formula	space group	functional	lattice constant a [Å]	b [Å]	unit-cell parameter c [Å]	ρ_calc [g cm⁻³]	mean nearest-neighbour distance [Å]	conventional-cell β [deg]
Y2Sc3N5	C2/m	DFT (PBEsol)	10.33	4.655	7.316	5.093	2.255	134.8